Simulation summary

Ru(0001) (bare) versus SiOCH, represented by methylated amorphous SiO2 with 2.8 Si–CH3 and 1.4 OH per nm², initial uptake of (benzene)(1,3-cyclohexadiene)ruthenium after the inhibitor aniline (100 Pa; a full layer wherever it stays), precursor at 10 Pa by transition-state theory on optB88-vdW//r2SCAN+rVV10 (no better than guessing on published processes) (remark: r2SCAN+rVV10 missed its lab check on sticking probabilities; first steps on ideal surfaces, not a film's selectivity; one patch of a glass that a learned potential made; the limits are for a further step that takes 1 s or no time; the slab may have a lower form; this approach missed its lab check on selectivity; uptake on Ru(0001) is rough; uptake on SiOCH is rough) -> lower limit of log10 of the uptake rate on Ru(0001) over that on SiOCH (150 °C) 4.6, lower limit of log10 of the uptake rate on Ru(0001) over that on SiOCH (250 °C) 3.9, lower limit of log10 of the uptake rate on Ru(0001) over that on SiOCH (350 °C) 3.5, upper limit of log10 of the uptake rate on Ru(0001) over that on SiOCH (150 °C) 7.3, upper limit of log10 of the uptake rate on Ru(0001) over that on SiOCH (250 °C) 8.7, upper limit of log10 of the uptake rate on Ru(0001) over that on SiOCH (350 °C) 9.6